* fcc copper, biaxially strained by +1% in the (001) plane: PBEsol (remark: doubtful) average in-plane normal stress (+ tensile, − compressive) 1.561 GPa
* CsSnI2Br (space group P4/mmm, #123), biaxially strained by +2.4% in the (001) plane: revPBE average in-plane normal stress (+ tensile, − compressive) 0.770 GPa